Crystal  Space group  Case  Theory  Remark  Result
diamond cubic silicon  -  carbon interstitial neighboring a substitutional zinc impurity, net spin 0 μB at charge 0 and 1 μB at charge -1, in a metastable form at charge -1  r2SCAN meta-GGA  it has rearranged away from the named sites; the same atoms are lower as another defect; one charge would lose its carrier to a band; such values missed their lab check  relaxation energy (charge 0, from the geometry of charge -1) 0.08 eV; Huang Rhys factor (charge 0, from the geometry of charge -1) 7.9; effective phonon energy (charge 0, along the 0/-1 configuration coordinate) 10 meV; relaxation energy (charge -1, from the geometry of charge 0) 0.07 eV; Huang Rhys factor (charge -1, from the geometry of charge 0) 6.9; effective phonon energy (charge -1, along the 0/-1 configuration coordinate) 11 meV
reaction H2* → 2 H* on Si-terminated IrSi(011) (axes b < a < c) precovered with 7.6 Si per nm²  -  1.57 nm² cell  r2SCAN+rVV10//rev-vdW-DF2  the same calculation in rev-vdW-DF2 missed its lab check on clean surfaces' barriers; the clean surface was searched harder than the layer; the clean surface's value is doubtful; it binds differently on the clean surface  energy of the transition state less that on the clean surface, both relative to the gas -0.16 eV
Hf at the Σ7 (21-30)[0001] symmetric tilt grain boundary in hcp Ru  -  most stable site, one solute atom per 0.61 nm²  r2SCAN meta-GGA  -  shortest Hf-Ru distance from the solute 2.72 Å; Bader charge of the Hf solute 1.72 e; Hirshfeld magnetic moment of the Hf solute 0.00 μB; Voronoi volume of the Hf solute 17.5 Å³
decomposition of surface-bound Ni(CO)4 to surface-bound Ni(CO)3 and CO on aluminum-terminated NiAl(100)  -  -  harmonic transition-state theory on rev-vdW-DF2  this method missed its lab check on barriers; it probably has a faster way to split; no saddle, as the path falls straight to the products  log10 of the forward rate constant in s⁻¹ (200 °C) 13.0; log10 of the forward rate constant in s⁻¹ (300 °C) 13.1; log10 of the forward rate constant in s⁻¹ (400 °C) 13.1; log10 of the backward rate constant in s⁻¹ (300 °C, per site at unit coverages) 3.1; log10 of the reaction probability per collision from the gas (300 °C) 0.0
bare monoclinic HfO2(-111)  -  reaction H2 → H* + H* (dissociative adsorption), 1.31 nm² cell  r2SCAN+rVV10  -  length of the new H-O bond in the product 0.97 Å; length of the new H-Hf bond in the product 1.89 Å
zinc-blende GaAs  F-43m  S on As's site next to interstitial H, net spin 0 μB at charge +2 and 1 μB at charge +1, in a metastable form at charge +2  r2SCAN + one-dimensional multiphonon theory with HSE06 coupling  one charge is never the lowest (negative U); the pair isn't bound at some charges; the carrier changes its orbital on the way; from an extrapolated curve; other routes probably dominate; such values missed their lab check badly, and real capture can be far faster  direct multiphonon capture cross-section at 300 K (electron capture at charge +2) 7.5e-14 cm²
alpha-gallium nitride  -  interstitial nitrogen neighboring substitutional silicon on the gallium site, charge +1, Cs symmetry, local vibrational mode: the 8th highest of 11, in a phonon gap  r2SCAN meta-GGA  -  share of the mode's kinetic energy (on the defect's N) 0.27; share of the mode's kinetic energy (on an N 1.35 Å from the defect's N) 0.17; share of the mode's kinetic energy (on an N 1.78 Å from the defect's Si, the higher in share of 2 such) 0.15; share of the mode's kinetic energy (on an N 1.78 Å from the defect's Si, the lower in share of 2 such) 0.12; share of the mode's kinetic energy (on the defect's Si) 0.08; share of the mode's kinetic energy (on a Ga 1.93 Å from the defect's N) 0.05
amorphous Al2O3 bearing 7.2 fluorine atoms per square nanometer  -  C atom (bonded to 3 H and C; one of 2 alike) of intact adsorbed AlMe2(OiPr), coverage 0.90 per nm²  r2SCAN ΔSCF on r2SCAN+rVV10 geometries  its lab check passed, but had no case like this; one small patch, and a learned potential made the glass; the surface is metastable, as it has a lower form; a bond of the surface opens  core-level C 1s binding energy (from the vacuum level of the adsorbate-free surface, calibrated to one measured line) 290.64 eV